[BEEF-vdW] InAl₂B₂As₅ (Cm), (010) facet, 7.5 Å thick: ionization potential = 5.43 eV
[PBEsol+D3(BJ)] Na₂LiPSe₄ (I-4), (100) facet, 10.7 Å thick: ionization potential = 5.48 eV
[DFT-r2SCAN] Ni₂PtF₈, thin film exposing the (001) face, roughly 8 angstroms thick, using the ordered phase's crystallographic axes, outermost fluorine atoms replaced by hydrogen: ionization potential = 6.49 eV
[DFT-r2SCAN] Ga3NPSb (Cm), (010) surface, 5.6 Å film: ionization potential = 5.29 eV
[MS1] Al₂MoO₆ (P4₂/mnm), (100) facet, 4.5 Å thick: ionization potential = 7.61 eV
[r2SCAN+D3(BJ)] HfZrSnS₆ (R3), 2D form, 3L: ionization potential = 6.86 eV
[r2SCAN+rVV10] ordered Hf₀.₅Ti₀.₅S₂ (C2/m), 2D form, 2L: ionization potential = 6.41 eV
[DFT-HSE06] ScTaCo₂Bi₂ (Pmn2₁), (100) facet, 4.3 Å thick: ionization potential = 4.36 eV
[HISS] BeCN₂ (I-4m2), (100) facet, 14.8 Å thick: ionization potential = 7.33 eV
[optB88-vdW] Pb4SnSSe4 (C2/m), (010) surface, 4.3 Å film: ionization potential = 4.73 eV
[DFT-PBEsol] TlCuZrSe3 (Cmcm), (110) surface, 3.7 Å film: ionization potential = 4.55 eV
[DFT-PBEsol] Rb₂VSe₅ (C2), (001) facet, 9.8 Å thick (remark: not the ground state): ionization potential = 4.21 eV
[vdW-DF3-opt1] ZnHfN₂ (R-3m), (11-20) facet, 8.3 Å thick: ionization potential = 4.43 eV
[DFT-PBEsol] SrGeTeO₆ (P312), (11-20) facet, 7.6 Å thick: ionization potential = 6.78 eV
[AM05] α-quartz GeO₂, (10-11) facet, 10.3 Å thick: ionization potential = 7.30 eV
[DFT (LDA)] Ca2MoO5 (C2), (100) surface, 4.3 Å film: ionization potential = 5.12 eV
[rev-vdW-DF2] alpha-GaTe, 2D form, 1 ML: ionization potential = 5.18 eV [expt.: GaTe (C2/m): ionisation energy = 4.95 eV]
[HISS] InSbSe₃, 2D form (remark: doubtful): ionization potential = 5.98 eV
[DFT-r2SCAN] Ga₂PBi (I-42d), (110) facet, 4.2 Å thick: ionization potential = 5.07 eV
[DFT-PBEsol] Gd₃CuO₆ (P-1), (110) facet, 5.9 Å thick: ionization potential = 5.45 eV
[BEEF-vdW] Ga₂Si₂O₇ (P2₁/c), (010) facet, 4.7 Å thick: ionization potential = 7.69 eV
[r2SCAN+D4+SOC] LuH₂Br (R-3m), 2D form, 2L: ionization potential = 4.89 eV
[HISS+SOC] CsBr₂ (I4/mmm), (110) facet, 13.8 Å thick: ionization potential = 6.54 eV
[DFT-r2SCAN] Cs₂InCrI₆ (Fm-3m), (110) facet, 16.6 Å thick (remark: not the ground state): ionization potential = 5.67 eV
[DFT-PBEsol] ordered ZnS₀.₂Se₀.₄Te₀.₄ (Cm), (010) facet, 8.2 Å thick: ionization potential = 5.49 eV
[DFT-HSE06] BeCdSe2 (I-42d), (110) surface, 4.0 Å film: ionization potential = 6.79 eV
[HISS] MgPb2S3 (P-3m1), (11-20) surface, 12.0 Å film (remark: doubtful: the cells may differ in a second way, such as a distortion that only some of them made, so their differences needn't come from the stated change): ionization potential = 5.63 eV
[PBEsol+D3(BJ)] Cd3ZnS2Te2 (P3m1), (11-20) surface, 10.7 Å film: ionization potential = 5.46 eV
[rev-vdW-DF2] ordered Hf₀.₂₅Zr₀.₅Ti₀.₂₅S₂ (P2), 2D form, 2L: ionization potential = 6.39 eV
[DFT-HSE06] Sr₂CaO₃ (P-3m1), (10-10) facet, 6.1 Å thick: ionization potential = 4.08 eV
[DFT-HSE06] NaHgPS₄ (I-4), (100) facet, 9.5 Å thick (remark: doubtful: the cells may differ in a second way, such as a distortion that only some of them made, so their differences needn't come from the stated change): ionization potential = 6.41 eV
[r2SCAN+SOC] Zr2N2Te (P63/mmc), (11-20) surface, 7.3 Å film: ionization potential = 5.28 eV